Calculated properties

Within rev-vdW-DF2, COS on clean Mo(110) (molecularly adsorbed at 0.89 per nm²) (remark: partly dissociated, with a bond stretched by over 18%; at best metastable, as a reacted form is lower in r2SCAN+rVV10) is found to have a shortest bond from adsorbate C to surface Mo of 2.11 Å. Within r²SCAN, an O atom (bonded to 2 In and 1 Zn; 3.53 Å from the defect) at an O vacancy (charge +2; the missing O was bonded to 2 In and 2 Ga; nearest metals In at 2.3 Å, Ga at 2.5 Å, In at 2.6 Å, Ga at 3.0 Å and Ga at 3.3 Å) in a-InGaZnO4 at a low density of 5.53 g/cm³ (remark: not checked against measurements; a learned potential made the glass; without the cell's charged background, about 0.2 eV higher per unit of positive charge; with the core hole its sign may differ) is found to have an initial-state O 1s binding-energy shift (relative to its element's mean in the defect-free film) of -0.10 eV and an initial-state O 1s binding-energy shift (relative to the same atom without the defect) of 0.04 eV. the electron-induced fragmentation of gas-phase VS into S⁺, a neutral vanadium atom and 2 outgoing electrons was studied in B2GP-PLYP-D3(BJ)//ωB97X-D3(BJ) (remark: not checked against measurements; a ground state's spin is unsure), where its thermochemical threshold energy at 0 K equals 14.39 eV. Within PBE0-D3(BJ), the gas-phase reaction V(NEtMe)4 + H2O → V(NEtMe)3(OH) + HNEtMe (remark: not checked against measurements) is found to have a reaction enthalpy at 298 K of -27.7 kJ/mol and a reaction entropy at 298 K and 1 bar of 38 J/(mol K). wurtzite GaN alloyed with Er at 16.7% of the cation sites (relaxed lattice parameters and positions (zero stress), one Ga40Er8N48 SQS, no configurational averaging) was studied in r2SCAN+rVV10 (remark: not checked against measurements), where its static permittivity perpendicular to c (at fixed strain) equals 10.34 and its static permittivity along c (at fixed strain) equals 12.11. rutile TiO2 with 2 Al for Ti and 1 O vacancy in 8 formula units (lowest arrangement found, (110) film at 0% biaxial strain, space group Cm, the ideal rutile cell's axes a ≤ b, single domain at 0 K and fixed strain) was studied in DFT-LDA (remark: the same calculation in r2SCAN+rVV10 missed its lab check; undoped rutile TiO2 comes out much too soft), where its permittivity between fields of ±1 MV/cm (normal to the film) equals 35.8, its polarization induced by 1 MV/cm (normal to the film, in the stiffer sense) equals 2.77 μC/cm² and its energy density stored at 1 MV/cm (normal to the film, in the stiffer sense) equals 1.35 J/cm³. wurtzite AlN alloyed with In at 33.3% of the cation sites ((0001) film, -3% biaxial strain, one Al32In16N48 SQS) was studied in DFT-LDA (remark: the same calculation in r2SCAN+rVV10 missed its lab check), where its electromechanical coupling kt² equals 2.2 %. Within ωB97X-D3(BJ), gaseous Sb(SiMe3)⁺ (doublet, rearranged, cation of: (trimethylsilyl)antimony) is found to have a Hirshfeld charge on the Sb atom of 0.39 e and a Hirshfeld spin population on the Sb atom of 0.88. Within scalar-relativistic r2SCAN, an isolated pair of neutral Br and Sb atoms (lowest electronic state found, spin-unrestricted) is found to have a net number of unpaired spins (0.3 Å apart) of 2, a net number of unpaired spins (0.35 Å apart) of 2, a net number of unpaired spins (0.4 Å apart) of 2, a net number of unpaired spins (0.45 Å apart) of 4, a net number of unpaired spins (0.5 Å apart) of 4 and a net number of unpaired spins (0.6 Å apart) of 4. the gas-phase dissociation InMe2(AsH3)⁺ → InMe(AsH3)⁺ + CH3 was studied in ωB97M-V//ωB97X-D3(BJ) (remark: not checked against measurements), where its dissociation energy at 0 K equals 2.80 eV. Within ωB97X-D3(BJ), gaseous Rh(OAc)2 (name: bis(acetato)rhodium) is found to have a Hirshfeld charge on the Rh atom of 0.52 e, a Hirshfeld charge on each acetato ligand of -0.26 e, a Hirshfeld spin population on the Rh atom of 0.97 and a Hirshfeld spin population on each acetato ligand of 0.01. P42/nmc-phase ZrO2 whose cation sites are 3.12% Zn and whose O sites are 1.56% vacant, the vacancies compensating the dopant (in-plane lattice fixed to the polar phase's (111) plane at 0% biaxial strain, most stable orientation of this phase, one Zr31ZnO63 special quasirandom structure) was studied in r²SCAN (remark: not checked against measurements), where its mean optical permittivity equals 5.02. An O atom (bonded to 3 Hf at 2.06 to 2.16 Å; 3.5 Å from the defect's centre; 3.1 Å into the monoclinic HfO2 from the interface) at an O vacancy with added 2 H (charge +2; 0.9 Å into the monoclinic HfO2 from the interface) in a stack of monoclinic HfO2(001) film on an amorphous SiO2 substrate was studied in r2SCAN ΔSCF on HSE06 geometries (remark: atoms' shifts narrowly missed their lab check; one small model of the interface), where its core-level O 1s binding-energy shift (relative to the same atom without the defect) equals 0.57 eV. Within HSE06 on r2SCAN geometries, an O atom (bonded to 3 Ga; 3.27 Å from the defect) at an O vacancy (charge 0; the missing O was bonded to 3 Ga; nearest metals Ga at 1.6 Å, Ga at 1.7 Å, Ga at 2.4 Å, Ga at 2.8 Å and Ga at 3.2 Å) in amorphous In-Ga-Zn oxide (In:Ga:Zn = 1:4:1) (remark: such values missed their lab check; a learned potential made the glass) is found to have a quadrupole coupling C_Q of ¹⁷O of 6.10 MHz. Within transition-state theory on PBE0-D3(BJ) on r2SCAN+rVV10 geometries, one HCl molecule in organosilicate glass (SiCOH) with one methyl group to three Si (modelled as Si30C10O55H30) (remark: not checked against measurements; the glass is a bond-switching model; may hold only below about 10^5 Pa; uncertain by an order of magnitude or more; a real film may be far more permeable; in some cells one of the path's saddles is unconfirmed, so the barrier may be too low, or the top is approximate, as no saddle converged, or what the saddle joins is unconfirmed, or a lower path may be missing) is found to have a log10 of the permeability in mol/(m s Pa) (dilute gas, 25 °C, median over 5 cells) of -23.4. the reaction C2H5* → CH3CH* + H* on Si-terminated TiSi(210) (axes b < c < a) was studied in rev-vdW-DF2 (remark: the barrier may be too low, as DFT didn't follow the whole path), where its C-H distance in the transition state (breaking bond) equals 1.62 Å, its magnitude of the transition state's imaginary frequency (rigid slab) equals 590 cm-1, its net Bader charge on the adsorbate in the transition state equals -1.29 e and its zero-point correction to the forward barrier equals -0.17 eV. Within ωB97M-V/SMD//B3LYP-D4, the aqueous Ga(OH)2(H2O)-OGa(OH)2(H2O) + H2O2 reaction (Ga–O cleaved, etchant O–O bond preserved, Ga2O3 cluster model) (microsolvated by 3 extra waters, 1 mol/L etchant, metal binds the entering ligand first) (remark: this method missed its lab check; in ωB97M-V/SMD it lies below a neighboring minimum, so is no barrier from that side; includes the metal's uptake of water; the metal may hold too few waters; forms with a further bridge, which can be much lower, were left out) is found to have a Gibbs energy of the first transition state relative to the separated reactants (Ga-O forms, 25 °C) of 15.5 kJ/mol and a Gibbs energy of the second transition state relative to the separated reactants (2 H transfers, 25 °C) of 16.8 kJ/mol. O on Se's site in free-standing monolayer 1T-PtSe2 was studied in HSE (remark: a hybrid suits the metal reservoir poorly; a lower bound, as the guest's own compounds aren't counted; not checked against measurements), where its formation energy when neutral (Pt-rich, with O from O2 gas) equals 0.03 eV and its formation energy when neutral (Se-rich, with O from O2 gas) equals 0.80 eV. The nitrogen-lithium pair (NO–LiGa) in beta-Ga2O3 (space group #12) (lowest-energy structure taken separately for each charge) was studied in DD-r2SCAN (remark: not checked against measurements), where its relaxation volume (charge +3, Fermi level at the valence band top) equals 7.9 Å³, its relaxation volume (charge +3, Fermi level at the conduction band bottom) equals 29.4 Å³, its slope of the formation energy with tensile biaxial strain in the (001) plane (charge +3, Fermi level at the valence band top) equals -151 meV/% and its slope of the formation energy with tensile strain under uniaxial stress along [100] (charge +3, Fermi level at the valence band top) equals -58 meV/%. Within r²SCAN, the Si-terminated fluorite CoSi2(111) / 11.4 N atoms per nm² / Si-terminated fluorite CoSi2(111) junction (listed from the bottom up, close-packed rows parallel, the two leads twinned) (remark: an idealized interface; a lower structure may exist) is found to have a net Bader charge per area of the N of -26.8 e/nm². The reaction Si-H* + TiI4 → Si-TiI3* + HI on Si(100)-(2×1):H with one H per dimer atom (1.18 nm² supercell, gas pressure 10 Pa) was studied in transition-state theory on r2SCAN+rVV10 (remark: this method missed its lab check on sticking probabilities; with estimated vibrations), where its log10 of the net rate per site in s⁻¹, ignoring competing reactions (150 °C) equals -16.8, its log10 of the net rate per site in s⁻¹, ignoring competing reactions (250 °C) equals -13.9, its log10 of the net rate per site in s⁻¹, ignoring competing reactions (350 °C) equals -11.8 and its log10 of the net rate per site in s⁻¹, ignoring competing reactions (450 °C) equals -10.4. Within PBEsol ΔSCF on r2SCAN+rVV10 geometries, a Ti atom (bonded to 4 O, and to O of the surface) of intact adsorbed Ti(OiPr)4 on hydroxylated α-Al2O3(0001) slab carrying 15.3 bridging OH groups per square nanometer of surface (θ = 0.73 nm⁻²) (remark: its lab check passed, but had no case like this; its calibration, in a metal, may not carry over; less sure, as electrons probably drifted into a level that the hole pulls down; less sure for a transition metal in a compound) is found to have a core-level Ti 2p3/2 binding energy (from the vacuum level of the adsorbate-free surface, calibrated to one measured line) of 461.65 eV. Within ωB97M-V/SMD//B3LYP-D4, the first transition state in the aqueous cleavage of the Si-O bond of SiH3-OH by F⁻ (3 further explicit waters, etchant at 1 mol/L, associative path; at this point: Si-F forms) is found to have a Si-O Wiberg bond order (bond to the leaving group) of 0.74, an intrinsic atomic orbital charge on the central Si of 1.04 e, an intrinsic atomic orbital charge on the leaving O of -0.93 e and a Si-F Wiberg bond order (forming bond) of 0.18. Within ωB97M-V//r2SCAN+rVV10, SiMe3Cl adsorbed on fluorinated monoclinic HfO2(001), with 7.6 bridging F per nm² (molecularly adsorbed at 0.95 per nm²) (remark: not checked against measurements; one of several forms of this termination; the surface is metastable, as it has a lower form; at best metastable, as a reacted form is lower in r2SCAN+rVV10) is found to have an adsorption energy (negative if bound) of -0.88 eV. Within HSE06 on r2SCAN geometries, an In atom (bonded to 6 O at 2.05 to 2.26 Å) in amorphous InGaZnO_x (In/Ga/Zn molar ratio 4/1/1) (undefected host, quenched structure no. 3) (remark: such values missed their lab check, which had only other elements; a learned potential made the glass) is found to have a quadrupole coupling C_Q of ¹¹⁵In of -131 MHz. Within harmonic transition-state theory on rev-vdW-DF2, *PF2 → *PF + *F on Mo3Si(110) (Si-terminated) (remark: this method missed its lab check on barriers) is found to have a log10 of the forward rate constant in s⁻¹ (200 °C) of 9.6, a log10 of the forward rate constant in s⁻¹ (300 °C) of 10.1, a log10 of the forward rate constant in s⁻¹ (400 °C) of 10.5 and a log10 of the backward rate constant in s⁻¹ (300 °C, per site at unit coverages) of 3.9. Within r2SCAN-D4//ωB97X-D3(BJ), the gas-phase ion-pair formation e⁻ + SbMe2 → SbMe⁺ + CH3⁻ + e⁻ (remark: not checked against measurements) is found to have a thermochemical threshold energy at 0 K of 10.31 eV. Within DD-RSH-CAM, Mo on Ga's site in GaAl7N8 (space group Cm) (an ordered alloy) (remark: less sure for a partly filled d or f shell) is found to have a transition level above valence band (0/-1) of 4.75 eV, a transition level below conduction band (0/-1) of 1.24 eV, a transition level above valence band (-1/-2) of 5.62 eV and a transition level below conduction band (-1/-2) of 0.37 eV. H2 adsorbed on amorphous Si3N4 with 4.3 NH2 and 4.3 NH per nm², carrying the product of Mo(PhEt)2 → Mo(PhEt)* + PhEt (cell footprint 1.16 nm²) was studied in rev-vdW-DF2//r2SCAN+rVV10 (remark: not checked against measurements; one patch of a glass that a learned potential made; the precursor's own reaction is doubtful; the slab has a lower form), where its molecular adsorption energy (negative if bound) equals -0.12 eV. Within r²SCAN, a Ga atom (neighbours O at 1.87, 1.88, 1.91, 1.91 and 2.09 Å; nearest metal Ga at 2.86 Å; 4.74 Å from the defect) at an O vacancy holding one H (charge 0; as H on metal; the missing O was bonded to 3 Ga; nearest metals Ga at 1.9 Å, Ga at 1.9 Å, Ga at 2.0 Å, Ga at 3.1 Å and Ga at 3.6 Å) in a-InGaO (In:Ga = 1:5) (remark: not checked against measurements; a learned potential made the glass; this method's Ga and In couplings were 30 to 70% too small in two measured radicals; the isotropic part lacks core polarization; this form is never the stable one in HSE06) is found to have an isotropic ⁶⁹Ga hyperfine coupling of 86.7 MHz, a principal ⁶⁹Ga hyperfine value (smallest in size) of 85.2 MHz, a principal ⁶⁹Ga hyperfine value (middle in size) of 85.9 MHz and a principal ⁶⁹Ga hyperfine value (largest in size) of 88.8 MHz. gaseous Cu(NH3)⁻ (singlet, anion of: amminecopper) was studied in ωB97X-D3(BJ) (remark: the ion is at best metastable), where its Hirshfeld charge on the Cu atom equals -0.88 e and its Hirshfeld charge on the ammine ligand equals -0.11 e. Within ωB97X-D3(BJ), the saddle point for the gas-phase ZrF4 + H → ZrF3 + HF abstraction reaction (via the spin-doublet route) is found to have a magnitude of the imaginary frequency of 728 cm-1, a Zr-H distance (additional bond between the two reactants) of 2.09 Å, a Zr-H Mayer bond order (additional bond between the two reactants) of 0.53, a total Hirshfeld charge on the first reactant's atoms of -0.09 e and a net spin population on the first reactant's atoms of 0.74.